## 4H-silicon carbide, substitutional Ca impurity at the C site, 4H, hexagonal C site, q=+3, 1 unpaired e⁻, Ca displaced from the lattice site, 1·10²⁰ defects per cm³, free-carrier scattering neglected
HSE06 (partly with r2SCAN force constants) + T-matrix and Boltzmann transport results
remark: the same calculation in r2SCAN missed its lab check on dopants that give free carriers; the defect's scattering is probably a little low; leaves out scattering by the defect's spin or reorientation; rough, as its electronic state depends on the k-points
mean phonon-defect scattering rate at 2 THz (force-constant perturbation only): 2.8 ns⁻¹
mean phonon-defect scattering rate at 3 THz (force-constant perturbation only): 230 ns⁻¹
mean phonon-defect scattering rate at 4 THz (force-constant perturbation only): 58 ns⁻¹
mean phonon-defect scattering rate at 6 THz (force-constant perturbation only): 140 ns⁻¹
mean phonon-defect scattering rate at 8 THz (force-constant perturbation only): 210 ns⁻¹
mean phonon-defect scattering rate at 12 THz (force-constant perturbation only): 190 ns⁻¹